SevenNet-l3i5 (machine-learned potential) gives orthorhombic MoMnCo2P2 [Pmn21, #31] a G_H of 58.12 GPa, a Hill Young's modulus E_H of 158.5 GPa and a highest Gamma-point phonon wavenumber of the calculated cell of 398.6 cm⁻¹. MEAM (force field) predicts that monoclinic Co3Cu2 [C2/m, #12] has a G_H of 65.62 GPa, a Hill Young's modulus E_H of 173.3 GPa, a Poisson's ratio ν_H in the Hill approximation of 0.320, a polycrystalline longitudinal elastic wave velocity v_l of 5.334 km/s, a polycrystalline transverse sound velocity of 2.742 km/s and a Debye temperature from elastic wave velocities of 404.3 K. PET-OMAD-S (machine-learned potential) predicts that trigonal ordered W0.5Mo0.5N [P-3m1, #164] has a G_H of 207.6 GPa, a Hill Young's modulus E_H of 522.2 GPa, an elastic stiffness constant C11 of 546.9 GPa, an elastic stiffness constant C12 of 250.6 GPa, an elastic stiffness constant C13 of 241.7 GPa and an elastic stiffness constant C33 of 682.8 GPa. MEAM (force field) predicts that tetragonal Co3Ni [P4/mmm, #123] has a G_H of 87.86 GPa, a Hill Young's modulus E_H of 229.8 GPa, an elastic stiffness constant C11 of 331.8 GPa, an elastic stiffness constant C12 of 107.4 GPa, an elastic stiffness constant C13 of 157.6 GPa and an elastic stiffness constant C33 of 283.6 GPa. MACE-MPA-0 (machine-learned potential) gives cubic Ba2RuSnO6 [Fm-3m, #225] a G_H of 69.10 GPa, a Hill Young's modulus E_H of 176.0 GPa, a highest Gamma-point phonon wavenumber of the calculated cell of 640.3 cm⁻¹, a Poisson's ratio ν_H in the Hill approximation of 0.273, a polycrystalline longitudinal elastic wave velocity v_l of 5.667 km/s and a polycrystalline transverse sound velocity of 3.165 km/s. MACE-MPA-0 (machine-learned potential) predicts that orthorhombic Al3InPAs2Sb [Pmm2, #25] has a G_H of 29.38 GPa, a Hill Young's modulus E_H of 76.92 GPa, a highest Gamma-point phonon wavenumber of the calculated cell of 403.2 cm⁻¹, a mixing energy relative to In4PAs2Sb and Al4PAs2Sb in the Pmm2 structure of 11.13 meV atom⁻¹, a Poisson's ratio ν_H in the Hill approximation of 0.309 and an estimated Vickers hardness (empirical correlation) of 4.436 GPa. DFT-PBE predicts that InAlAsBi [Cm] has a G_H of 22.58 GPa, a Hill Young's modulus E_H of 57.59 GPa, a Poisson's ratio ν_H in the Hill approximation of 0.275, a polycrystalline longitudinal elastic wave velocity v_l of 3.593 km/s, a polycrystalline transverse sound velocity of 2.001 km/s and a Debye temperature from elastic wave velocities of 210.4 K. PET-OMAD-S (machine-learned potential) predicts that rhombohedral Zr5C2N3 [R-3m, #166] has a G_H of 147.1 GPa, a Hill Young's modulus E_H of 363.8 GPa, an elastic stiffness constant C11 of 418.2 GPa, an elastic stiffness constant C12 of 125.8 GPa, an elastic stiffness constant C13 of 149.2 GPa and an elastic stiffness constant C33 of 388.5 GPa. MACE-MPA-0 (machine-learned potential) predicts that monoclinic KAgO2 [P21/c, #14] has a G_H of 21.48 GPa, a Hill Young's modulus E_H of 56.54 GPa, a Poisson's ratio ν_H in the Hill approximation of 0.316, a polycrystalline longitudinal elastic wave velocity v_l of 4.201 km/s, a polycrystalline transverse sound velocity of 2.179 km/s and a Debye temperature from elastic wave velocities of 285.7 K. DFT-PBEsol predicts that tetragonal ordered Al0.5Ga0.5Sb [P-4m2, #115] has a G_H of 30.25 GPa, a Hill Young's modulus E_H of 76.45 GPa, a Poisson's ratio ν_H in the Hill approximation of 0.264, a polycrystalline longitudinal elastic wave velocity v_l of 4.386 km/s, a polycrystalline transverse sound velocity of 2.485 km/s and a Debye temperature from elastic wave velocities of 268.3 K. PET-OMAD-S (machine-learned potential) gives tetragonal AgAu [P4/mmm, #123] a G_H of 38.04 GPa, a Hill Young's modulus E_H of 104.3 GPa and a mixing enthalpy (reference states: Au and Ag, both in space group Fm-3m) of -58.10 meV atom⁻¹. DFT-PBE predicts that SnGe2O6 [C2] has a G_H of 16.85 GPa, a Hill Young's modulus E_H of 42.49 GPa, a highest Gamma-point phonon wavenumber of the calculated cell of 844.1 cm⁻¹, a Poisson's ratio ν_H in the Hill approximation of 0.261, a polycrystalline longitudinal elastic wave velocity v_l of 3.503 km/s and a polycrystalline transverse sound velocity of 1.992 km/s. PET-OMAD-S (machine-learned potential) gives monoclinic Ti2TaNbMo2Si12 [C2, #5] a G_H of 120.1 GPa, a Hill Young's modulus E_H of 290.5 GPa, a highest Gamma-point phonon wavenumber of the calculated cell of 400.7 cm⁻¹ and a mixing energy relative to TiNbMoSi6 and TiTaMoSi6 in the P2 structure of -0.064 meV atom⁻¹. DFT-PBEsol predicts that rhombohedral In4NP2As [R3m, #160] has a G_H of 29.59 GPa, a Hill Young's modulus E_H of 77.93 GPa, an elastic stiffness constant C11 of 112.9 GPa, an elastic stiffness constant C12 of 47.93 GPa, an elastic stiffness constant C13 of 44.85 GPa and an elastic stiffness constant C33 of 138.7 GPa. PET-MAD-S 1.6 (machine-learned potential) gives cubic ordered GaAs0.25P0.75 [P-43m, #215] a G_H of 46.82 GPa, a Hill Young's modulus E_H of 115.8 GPa, a mixing energy relative to GaP and GaAs in the F-43m structure of 7.842 meV atom⁻¹, a Poisson's ratio ν_H in the Hill approximation of 0.237, an estimated Vickers hardness (empirical correlation) of 7.070 GPa and a polycrystalline longitudinal elastic wave velocity v_l of 5.525 km/s. MACE-MPA-0 (machine-learned potential) gives SnGe2SeTe2 [P3m1] a G_H of 13.59 GPa, a Hill Young's modulus E_H of 35.45 GPa, an elastic stiffness constant C11 of 66.76 GPa, an elastic stiffness constant C12 of 21.10 GPa, an elastic stiffness constant C13 of 22.55 GPa and an elastic stiffness constant C33 of 29.21 GPa.